rutile TiO2 with 1 Y for Ti and 1 V for Ti in 16 formula units, lowest arrangement found, stress-free, space group P1, the ideal rutile cell's axes a ≤ b, single domain at 0 K and fixed strain by DFT-LDA (remark: the same calculation in r2SCAN+rVV10 missed its lab check; the rutile cell can't hold a distortion that may lower it; the cell is polar, so this may be a frozen ferroelectric's response; undoped rutile TiO2 comes out much too soft) -> minimum eigenvalue of the total (electronic + ionic) dielectric tensor 142, intermediate principal value of the static permittivity tensor 198, static dielectric constant κ along the highest-permittivity principal axis 279